Computed values

[DFT (r2SCAN)] BrHSeTl2 in P21/m, monoclinic, under biaxial strain of +2.4% in the (001) plane: lattice constant a = 6.754 Å, lattice constant b = 4.950 Å, lattice constant c = 9.233 Å, density = 6.505 g/cm³, mean distance to the nearest neighbour = 2.458 Å, shortest distance from Br to its first shell of neighbours = 3.144 Å
[r2SCAN+rVV10] C2LaLu in R-3m, rhombohedral, with the lattice vectors of LuLaO2: density of states within about 0.2 eV of the Fermi level = 1.230 states/eV per atom